Q: What does r2SCAN give for CsRbMgBr2Cl2 (Pnma)?
A: The magnetic moment is 0.00 Bohr magnetons per atom.

Q: What does r2SCAN+rVV10 give for cubic Cs2GaSbBr6 (Fm-3m)?
A: The formation energy per atom is -1.26 eV/atom.